{"formula": "single Hf atom on free-standing monolayer 1H-WS2 with one S of the top layer substituted by O", "case": "at the first-order saddle point of the penetration path", "xc": "r²SCAN+rVV10", "out-of-plane position relative to the sheet center plane [Å]": 0.69, "Bader charge of Hf [e]": 1.81, "local magnetic moment on the Hf atom from Hirshfeld partitioning [μ_B]": 0.00, "total magnetisation [μ_B]": 0, "distance of closest approach between Hf and O atoms [Å]": 1.96, "distance of closest approach between Hf and S atoms [Å]": 2.50}
{"formula": "one Ni atom on free-standing monolayer 1H-WS2 with a vacancy of one W and three of its S neighbours (cut from the upper face)", "case": "where it lands from above", "xc": "r²SCAN+rVV10", "remark": "this method missed its lab check", "out-of-plane position relative to the sheet center plane [Å]": -0.03}
{"formula": "one Ir atom on a free-standing trigonal-prismatic (1H) WSe2 monolayer missing two adjacent Se atoms from its upper face", "case": "at the first-order saddle point of the penetration path", "xc": "r²SCAN+rVV10", "out-of-plane position relative to the sheet center plane [Å]": -2.23, "Bader charge of Ir [e]": -0.18, "local magnetic moment on the Ir atom from Hirshfeld partitioning [μ_B]": 0.51, "total magnetisation [μ_B]": 1, "distance of closest approach between Ir and Se atoms [Å]": 2.30, "distance of closest approach between Ir and W atoms [Å]": 2.36}
{"formula": "one Pb atom on free-standing monolayer 1H-MoSe2 with one Se vacancy in the upper face", "case": "where it lands from below", "xc": "r²SCAN+rVV10", "remark": "this method missed its lab check", "out-of-plane position relative to the sheet center plane [Å]": -3.95}
{"formula": "one Au atom on free-standing monolayer 1H-MoS2 with one S vacancy in the upper face", "case": "where it lands from below", "xc": "r²SCAN+rVV10", "remark": "this method missed its lab check", "out-of-plane position relative to the sheet center plane [Å]": -3.70}
{"formula": "one Ga atom on free-standing monolayer 1H-MoS2 with two neighbouring S vacancies in the upper face", "case": "at the transition state for passing through", "xc": "r²SCAN+rVV10", "out-of-plane position relative to the sheet center plane [Å]": 0.13, "Bader charge of Ga [e]": 0.32, "local magnetic moment on the Ga atom from Hirshfeld partitioning [μ_B]": 0.04, "total magnetisation [μ_B]": 1, "distance of closest approach between Ga and S atoms [Å]": 2.35, "distance of closest approach between Ga and Mo atoms [Å]": 2.41}
{"formula": "lone strontium adatom on suspended monolayer 1H-MoS2 with one Mo and three of its coordinating S atoms missing, cut from the upper surface", "case": "where the adatom comes to rest after approaching the upper face", "xc": "r²SCAN+rVV10", "remark": "this method missed its lab check", "out-of-plane position relative to the sheet center plane [Å]": 2.68}
{"formula": "isolated K atom on defective free-standing ML GaS (one V_S, upper face)", "case": "landing site for approach from below", "xc": "r²SCAN+rVV10", "remark": "this method missed its lab check", "out-of-plane position relative to the sheet center plane [Å]": -4.65}
{"formula": "one Hf atom on free-standing monolayer 1T-PtSe2 with one Se vacancy in the upper face", "case": "where it lands from below", "xc": "r²SCAN+rVV10", "remark": "this method missed its lab check", "out-of-plane position relative to the sheet center plane [Å]": -2.32}
{"formula": "single Sn atom on free-standing monolayer 1H-TaS2 with one S of the top layer substituted by O", "case": "at the first-order saddle point of the penetration path", "xc": "rev-vdW-DF2", "out-of-plane position relative to the sheet center plane [Å]": -1.28, "Bader charge of Sn [e]": 0.87, "local magnetic moment on the Sn atom from Hirshfeld partitioning [μ_B]": 0.00, "total magnetisation [μ_B]": 0, "distance of closest approach between Sn and S atoms [Å]": 2.32, "distance of closest approach between Sn and Ta atoms [Å]": 2.63}
{"formula": "single Rh atom on free-standing monolayer 1H-MoS2 with one S of the top layer substituted by O", "case": "landing site for approach from below", "xc": "r²SCAN+rVV10", "remark": "this method missed its lab check", "out-of-plane position relative to the sheet center plane [Å]": -2.74}
{"formula": "one In atom on free-standing monolayer 1H-WSe2 with two neighbouring Se vacancies in the upper face", "case": "where it lands from below", "xc": "r²SCAN+rVV10", "remark": "this method missed its lab check", "out-of-plane position relative to the sheet center plane [Å]": -3.91}
{"formula": "single Pt atom on freestanding 1T-TiS2 monolayer with one S vacancy in the top S layer", "case": "landing site for approach from below", "xc": "r²SCAN+rVV10", "remark": "this method missed its lab check", "out-of-plane position relative to the sheet center plane [Å]": -1.39}
{"formula": "one W atom on free-standing monolayer 1H-WSe2 with one Se vacancy in the upper face", "case": "where it lands from above", "xc": "r²SCAN+rVV10", "remark": "this method missed its lab check", "out-of-plane position relative to the sheet center plane [Å]": 1.83}
{"formula": "single Ir atom on free-standing monolayer 1H-MoSe2 with one Se of the top layer substituted by O", "case": "at the first-order saddle point of the penetration path", "xc": "r²SCAN+rVV10", "out-of-plane position relative to the sheet center plane [Å]": 0.76, "Bader charge of Ir [e]": -0.25, "local magnetic moment on the Ir atom from Hirshfeld partitioning [μ_B]": 0.00, "total magnetisation [μ_B]": 1, "distance of closest approach between Ir and Mo atoms [Å]": 2.35, "distance of closest approach between Ir and Se atoms [Å]": 2.39}
{"formula": "single In atom on free-standing monolayer 1H-MoS2 with one S of the top layer substituted by O", "case": "at the first-order saddle point of the penetration path", "xc": "r²SCAN+rVV10", "out-of-plane position relative to the sheet center plane [Å]": 0.02, "Bader charge of In [e]": 0.90, "local magnetic moment on the In atom from Hirshfeld partitioning [μ_B]": 0.05, "total magnetisation [μ_B]": 1, "distance of closest approach between In and O atoms [Å]": 2.04, "distance of closest approach between In and S atoms [Å]": 2.43}
{"formula": "one Ni atom on free-standing monolayer 1H-WSe2 with two neighbouring Se vacancies in the upper face", "case": "at the transition state for passing through", "xc": "r²SCAN+rVV10", "out-of-plane position relative to the sheet center plane [Å]": -0.52, "Bader charge of Ni [e]": -0.03, "local magnetic moment on the Ni atom from Hirshfeld partitioning [μ_B]": 0.22, "total magnetisation [μ_B]": 0, "distance of closest approach between Ni and Se atoms [Å]": 2.24, "distance of closest approach between Ni and W atoms [Å]": 2.31}
{"formula": "single Y atom on freestanding 1T-PtS2 monolayer with one S vacancy in the top S layer", "case": "where the adatom comes to rest after approaching the upper face", "xc": "r²SCAN+rVV10", "remark": "this method missed its lab check", "out-of-plane position relative to the sheet center plane [Å]": 1.66}
{"formula": "single Co atom on freestanding 1H-WS2 monolayer with one S vacancy in the top S layer", "case": "landing site for approach from below", "xc": "r²SCAN+rVV10", "remark": "this method missed its lab check", "out-of-plane position relative to the sheet center plane [Å]": -2.58}
{"formula": "lone antimony adatom on suspended monolayer 1H-MoS2 with one Mo and three of its coordinating S atoms missing, cut from the upper surface", "case": "at the first-order saddle point of the penetration path", "xc": "r²SCAN+rVV10", "out-of-plane position relative to the sheet center plane [Å]": -1.21, "Bader charge of Sb [e]": 0.73, "local magnetic moment on the Sb atom from Hirshfeld partitioning [μ_B]": 0.06, "total magnetisation [μ_B]": 1, "distance of closest approach between Sb and S atoms [Å]": 2.46, "distance of closest approach between Sb and Mo atoms [Å]": 2.63}
{"formula": "single Mn atom on freestanding h-BN monolayer with a 21.8° tilt grain boundary of pentagon-heptagon (5-7) pairs containing N-N bonds", "case": "where the adatom comes to rest after approaching the upper face", "xc": "r²SCAN+rVV10", "remark": "this method missed its lab check", "out-of-plane position relative to the sheet center plane [Å]": 3.09}
{"formula": "one Rh atom on free-standing monolayer h-BN with a 21.8° tilt boundary of pentagons and heptagons, with N-N bonds", "case": "where it lands from below", "xc": "r²SCAN+rVV10", "remark": "this method missed its lab check", "out-of-plane position relative to the sheet center plane [Å]": -1.98}
{"formula": "single W atom on freestanding 1T-TiS2 monolayer with one S vacancy in the top S layer", "case": "where the adatom comes to rest after approaching the upper face", "xc": "r²SCAN+rVV10", "remark": "this method missed its lab check", "out-of-plane position relative to the sheet center plane [Å]": 1.72}
{"formula": "one Zn atom on a free-standing trigonal-prismatic (1H) MoS2 monolayer missing two adjacent S atoms from its upper face", "case": "landing site for approach from below", "xc": "r²SCAN+rVV10", "remark": "this method missed its lab check", "out-of-plane position relative to the sheet center plane [Å]": -4.11}